Calculated properties

PBEsol run on Ti2NbHfO8 (space group Cmm2), at p = 5 GPa finished: cell volume per atom = 11 Å³/atom
PBE run on BiKO2 (space group R-3m) finished: computed smallest direct gap = 1.719 eV
PET-OMat-S (machine-learned potential) run on monoclinic WO3 (space group P21/c), -2% biaxial strain in the (001) plane (remark: doubtful) finished: elastic strain energy = 4.264 meV/atom, mean in-plane stress σ_∥ (positive = tensile) = -2.481 GPa
SCAN run on Li2PdIn (space group F-43m) finished: cell volume per atom = 16 Å³/atom